Calculated properties

At the PBE+D3(BJ) level, an atomically thin sheet of gallium telluride (two layers, turned 180°, Te over a hollow) shows a bilayer E_bind per unit area of 0.309 J m⁻².
At the PBE+D3(BJ) level, an atomically thin sheet of MoSSe (two layers, turned 180°, Se over S) shows a bilayer E_bind per unit area of 0.354 J m⁻².